Computed values

Calculations on the 2nd intermediate in Si-N cleavage with OH⁻(aq) as the etching species and the Si(NH2)3-N(CH3)SiH3 cluster standing in for SiCN (3 further explicit waters, etchant at 1 mol/L, associative path; at this point: adduct) with ωB97M-V/SMD//B3LYP-D4 yield a Si-N Wiberg bond order (bond to the leaving group) of 0.64, an IAO charge on the central Si atom of 1.72 e, an intrinsic atomic orbital (IAO) charge of the departing nitrogen of -1.02 e and a Wiberg bond index of the newly formed Si–O bond of 0.71.

Calculations on the first intermediate in the aqueous cleavage of the Si-N bond of Si(NH2)2(OH)-NHSiH3 (a cluster model of silicon nitride) by OH⁻ with N(CH3)4⁺ (3 further explicit waters, etchant at 1 mol/L, its parts already together, associative path; at this point: adduct) with ωB97M-V/SMD//B3LYP-D4 yield a Si-N Wiberg bond order (bond to the leaving group) of 0.71, an IAO charge on the central Si atom of 1.74 e and an intrinsic atomic orbital (IAO) charge of the departing nitrogen of -1.17 e.

With ωB97M-V/SMD//B3LYP-D4, we obtain for the first transition state in the aqueous cleavage of the Si-N bond of Si(OH)2-NH in the ring Si(OH)2NH(SiH2NH)2 (a cluster model of silicon nitride) by acid hydrolysis with H3O⁺ (3 further explicit waters, etchant at 1 mol/L, associative path; at this point: Si-O forms) a Si-N Wiberg bond order (bond to the leaving group) of 0.51, an IAO charge on the central Si atom of 1.84 e, an intrinsic atomic orbital (IAO) charge of the departing nitrogen of -0.95 e and a bond order (Wiberg) of the nascent Si–O bond of 0.17.

With ωB97M-V/SMD//B3LYP-D4, we obtain for the first transition state in the aqueous cleavage of the Si-N bond of Si(OSiH3)3-NHSiH3 (a cluster model of silicon oxynitride) by HF with H3O⁺ (3 further explicit waters, etchant at 1 mol/L, its parts already together, associative path; at this point: Si-F forms and 2 H transfers) a Si-N Wiberg bond order (bond to the leaving group) of 0.53, an IAO charge on the central Si atom of 1.89 e, an intrinsic atomic orbital (IAO) charge of the departing nitrogen of -0.95 e and a bond order (Wiberg) of the nascent Si–F bond of 0.15.

Calculations on the fourth transition state in the aqueous cleavage of the Si-N bond of Si(NHSiH3)2(NH2)-NHSiH3 (a cluster model of silicon nitride) by HF2⁻ (3 further explicit waters, etchant at 1 mol/L, associative path; at this point: Si-N breaks) with ωB97M-V/SMD//B3LYP-D4 yield a Si-N Wiberg bond order (bond to the leaving group) of 0.17, an IAO charge on the central Si atom of 1.80 e and an intrinsic atomic orbital (IAO) charge of the departing nitrogen of -1.00 e.

With ωB97M-V/SMD//B3LYP-D4, we obtain for the third intermediate in the aqueous cleavage of the Si-N bond of SiF3-NHSiH3 (a cluster model of silicon nitride) by HF with HCl (3 further explicit waters, etchant at 1 mol/L, its parts already together, associative path; at this point: adduct) a Si-N Wiberg bond order (bond to the leaving group) of 0.46, an IAO charge on the central Si atom of 1.98 e, an intrinsic atomic orbital (IAO) charge of the departing nitrogen of -0.94 e and a Wiberg bond index of the newly formed Si–O bond of 0.39.

Calculations on the first transition state in the aqueous cleavage of the Si-N bond of Si(NHSiH3)2F-NHSiH3 (a cluster model of silicon nitride) by HF with H3O⁺ (3 further explicit waters, etchant at 1 mol/L, its parts already together, associative path; at this point: Si-F forms) with ωB97M-V/SMD//B3LYP-D4 yield a Si-N Wiberg bond order (bond to the leaving group) of 0.56, an IAO charge on the central Si atom of 1.86 e, an intrinsic atomic orbital (IAO) charge of the departing nitrogen of -0.96 e and a bond order (Wiberg) of the nascent Si–F bond of 0.10.

With ωB97M-V/SMD//B3LYP-D4, we obtain for the second transition state in the aqueous cleavage of the Si-N bond of Si(NHSiH3)3-NH2 (a cluster model of silicon nitride) by H3PO4 with H3O⁺ (3 further explicit waters, etchant at 1 mol/L, its parts already together, associative path; at this point: H transfer) a Si-N Wiberg bond order (bond to the leaving group) of 0.42, an IAO charge on the central Si atom of 1.70 e and an intrinsic atomic orbital (IAO) charge of the departing nitrogen of -0.76 e.

With ωB97M-V/SMD//B3LYP-D4, we obtain for intermediate IM1 of aqueous-phase Si-N bond hydrolysis facilitated by HF in the Si3N4 model cluster SiF3-N(SiH3)2 (3 further explicit waters, etchant at 1 mol/L, associative path; at this point: adduct) a Si-N Wiberg bond order (bond to the leaving group) of 0.76, an IAO charge on the central Si atom of 1.99 e and an intrinsic atomic orbital (IAO) charge of the departing nitrogen of -1.33 e.

With ωB97M-V/SMD//B3LYP-D4, we obtain for the second transition state in the aqueous cleavage of the Si-N bond of Si(OH)2-NH in the ring Si(OH)2NH(SiH2NH)3 (a cluster model of silicon nitride) by H3PO4 (3 further explicit waters, etchant at 1 mol/L, associative path; at this point: Si-N breaks) a Si-N Wiberg bond order (bond to the leaving group) of 0.14, an IAO charge on the central Si atom of 1.85 e and an intrinsic atomic orbital (IAO) charge of the departing nitrogen of -1.00 e.

With ωB97M-V/SMD//B3LYP-D4, we obtain for the second transition state in the aqueous cleavage of the Si-N bond of Si(NH2)3-N(SiH3)2 (a cluster model of silicon nitride) by HF with acetic acid (3 further explicit waters, etchant at 1 mol/L, its parts already together, associative path; at this point: H transfer) a Si-N Wiberg bond order (bond to the leaving group) of 0.72, an IAO charge on the central Si atom of 1.76 e and an intrinsic atomic orbital (IAO) charge of the departing nitrogen of -1.32 e.

With ωB97M-V/SMD//B3LYP-D4, we obtain for the second intermediate species in Si–N bond rupture via H2SO4 attack on Si(NHSiH3)2(OH)-NHSiH3 (a molecular model of silicon nitride) in water (3 further explicit waters, etchant at 1 mol/L, its parts already together, associative path; at this point: adduct) a Si-N Wiberg bond order (bond to the leaving group) of 0.41, an IAO charge on the central Si atom of 1.74 e and an intrinsic atomic orbital (IAO) charge of the departing nitrogen of -0.93 e.

With ωB97M-V/SMD//B3LYP-D4, we obtain for the first intermediate in the aqueous cleavage of the Si-N bond of Si(NHSiH3)2(NH2)-NHSiH3 (a cluster model of silicon nitride) by water (3 further explicit waters, in pure water, associative path; at this point: adduct) a Si-N Wiberg bond order (bond to the leaving group) of 0.70, an IAO charge on the central Si atom of 1.71 e, an intrinsic atomic orbital (IAO) charge of the departing nitrogen of -1.16 e and a Wiberg bond index of the newly formed Si–O bond of 0.56.

With ωB97M-V/SMD//B3LYP-D4, we obtain for the first transition state in the aqueous cleavage of the Si-N bond of SiH3-NHSiH3 (a cluster model of hydrogen-rich nitride or polysilazane) by water (3 further explicit waters, in pure water, associative path; at this point: Si-O forms and 4 H transfers) a Si-N Wiberg bond order (bond to the leaving group) of 0.50, an IAO charge on the central Si atom of 0.92 e, an intrinsic atomic orbital (IAO) charge of the departing nitrogen of -0.97 e and a bond order (Wiberg) of the nascent Si–O bond of 0.32.

With ωB97M-V/SMD//B3LYP-D4, we obtain for the third transition state in the aqueous cleavage of the Si-N bond of Si(NH2)(OH)2-NHSiH3 (a cluster model of silicon nitride) by acid hydrolysis with H3O⁺ (3 further explicit waters, etchant at 1 mol/L, associative path; at this point: H transfer) a Si-N Wiberg bond order (bond to the leaving group) of 0.61, an IAO charge on the central Si atom of 1.83 e and an intrinsic atomic orbital (IAO) charge of the departing nitrogen of -1.08 e.

With ωB97M-V/SMD//B3LYP-D4, we obtain for the third transition state in the aqueous cleavage of the Si-N bond of Si(NH2)2(OH)-NH2 (a cluster model of silicon nitride) by F⁻ (3 further explicit waters, etchant at 1 mol/L, associative path; at this point: Si-N breaks and H transfer) a Si-N Wiberg bond order (bond to the leaving group) of 0.12, an IAO charge on the central Si atom of 1.86 e and an intrinsic atomic orbital (IAO) charge of the departing nitrogen of -0.85 e.

With ωB97M-V/SMD//B3LYP-D4, we obtain for the third intermediate in the aqueous cleavage of the Si-N bond of Si(NHSiH3)(NH2)2-NHSiH3 (a cluster model of silicon nitride) by HF with H3O⁺ (3 further explicit waters, etchant at 1 mol/L, its parts already together, associative path; at this point: adduct) a Si-N Wiberg bond order (bond to the leaving group) of 0.64, an IAO charge on the central Si atom of 1.75 e and an intrinsic atomic orbital (IAO) charge of the departing nitrogen of -1.18 e.

With ωB97M-V/SMD//B3LYP-D4, we obtain for the second intermediate in the aqueous cleavage of the Si-N bond of Si(NHSiH3)2(NH2)-NHSiH3 (a cluster model of silicon nitride) by water (3 further explicit waters, in pure water, associative path; at this point: adduct) a Si-N Wiberg bond order (bond to the leaving group) of 0.36, an IAO charge on the central Si atom of 1.72 e, an intrinsic atomic orbital (IAO) charge of the departing nitrogen of -0.93 e and a Wiberg bond index of the newly formed Si–O bond of 0.90.

Calculations on the second intermediate in the aqueous cleavage of the Si-N bond of SiF-NH at a corner of the cage Si4(NH)6, whose other corners bear H (a cluster model of silicon nitride) by OH⁻ (3 further explicit waters, etchant at 1 mol/L, associative path; at this point: adduct) with ωB97M-V/SMD//B3LYP-D4 yield a Si-N Wiberg bond order (bond to the leaving group) of 0.40, an IAO charge on the central Si atom of 1.80 e, an intrinsic atomic orbital (IAO) charge of the departing nitrogen of -0.98 e and a Wiberg bond index of the newly formed Si–O bond of 0.73.

Calculations on the fourth intermediate in the aqueous cleavage of the Si-N bond of Si(NH2)2F-NHSiH3 (a cluster model of silicon nitride) by two HF (3 further explicit waters, etchant at 1 mol/L, its parts already together, associative path; at this point: adduct) with ωB97M-V/SMD//B3LYP-D4 yield a Si-N Wiberg bond order (bond to the leaving group) of 0.43, an IAO charge on the central Si atom of 1.88 e and an intrinsic atomic orbital (IAO) charge of the departing nitrogen of -0.92 e.

With ωB97M-V/SMD//B3LYP-D4, we obtain for the first intermediate formed when OH⁻ cleaves the Si-N bond of Si(NHSiH3)(NH2)2-NHSiH3 (a silicon nitride model cluster) in water (3 further explicit waters, etchant at 1 mol/L, associative path; at this point: adduct) a Si-N Wiberg bond order (bond to the leaving group) of 0.71, an IAO charge on the central Si atom of 1.69 e, an intrinsic atomic orbital (IAO) charge of the departing nitrogen of -1.17 e and a Wiberg bond index of the newly formed Si–O bond of 0.47.

Calculations on the fifth intermediate in the aqueous cleavage of the Si-N bond of Si(NHSiH3)2(OH)-NHSiH3 (a cluster model of silicon nitride) by water (helped by H3PO4) (3 further explicit waters, etchant at 1 mol/L, associative path; at this point: adduct) with ωB97M-V/SMD//B3LYP-D4 yield a Si-N Wiberg bond order (bond to the leaving group) of 0.43, an IAO charge on the central Si atom of 1.78 e and an intrinsic atomic orbital (IAO) charge of the departing nitrogen of -0.93 e.

With ωB97M-V/SMD//B3LYP-D4, we obtain for the first intermediate in the aqueous cleavage of the Si-N bond of Si(NH2)3-N(SiH3)2 (a cluster model of silicon nitride) by HF with H3O⁺ (3 further explicit waters, etchant at 1 mol/L, its parts already together, associative path; at this point: adduct) a Si-N Wiberg bond order (bond to the leaving group) of 0.74, an IAO charge on the central Si atom of 1.72 e, an intrinsic atomic orbital (IAO) charge of the departing nitrogen of -1.33 e and a Wiberg bond index of the newly formed Si–O bond of 0.43.

With ωB97M-V/SMD//B3LYP-D4, we obtain for the intermediate in the aqueous cleavage of the Si-N bond of Si(OSiH3)3-NHSiH3 (a cluster model of silicon oxynitride) by HF with H3O⁺ (3 further explicit waters, etchant at 1 mol/L, its parts already together, associative path; at this point: adduct) a Si-N Wiberg bond order (bond to the leaving group) of 0.44, an IAO charge on the central Si atom of 1.88 e, an intrinsic atomic orbital (IAO) charge of the departing nitrogen of -0.92 e and a Wiberg bond index of the newly formed Si–F bond of 0.49.